compound  symmetry  method  remark  computed band gap [eV]  measured
cubic CsVN$_2$  Fd-3m, #227  HSE06 hybrid DFT  -  1.26  -
tetragonal Sc$_2$MnRh$_9$  P4/mmm, #123  r2SCAN meta-GGA  -  0.00  -
tetragonal Rb$_3$TcH$_8$  I-42m, #121  HSE06 hybrid DFT  -  3.49  -
ZnAs2  P21/c  HSE06 hybrid DFT  -  0.91  band gap = 0.9 eV (298 K)
monoclinic LiSn(CO$_3$)(PO$_4$)  P2$_1$/m, #11  HSE06 hybrid DFT  -  5.40  -
triclinic C$_{22}$H$_{18}$Ag$_4$N$_4$O$_8$  P-1, #2  r2SCAN+rVV10  -  1.89  -
trigonal Cs$_2$GdTbTe$_4$  P-3m1, #164  HSE06 hybrid DFT  4f levels left out  1.94  -
triclinic C$_{17}$H$_{12}$ClNO  P-1, #2  HSE06 hybrid DFT  -  3.32  -
LiBa2AgO4  P4/mmm  HSE06 hybrid DFT  -  2.16  -
monoclinic Sc$_2$Te$_3$  P2$_1$/m, #11  HSE06 hybrid DFT  -  0.86  -
Ag2NiPdF6  P-1  HSE06 hybrid DFT  -  2.99  -
monoclinic LiP$_2$  P2$_1$/c, #14  HSE06 hybrid DFT  -  1.83  -